Simulation summary

Compound & Space group & System & Theory & 1D u$_{rms}$(Ni) at 298 K (r2SCAN) [angstrom] \\
\hline
LuNiSi$_3$ & Cmmm & element: Ni & r²SCAN, harmonic & 0.065 \\
perovskite CaNiH$_3$ & - & element: Ni & r²SCAN, harmonic & 0.078 \\
FeNiSi2 & P21 & element: Ni & r²SCAN, harmonic & 0.064 \\
Ni2BeSi & Fm-3m & element: Ni & r²SCAN, harmonic & 0.081 \\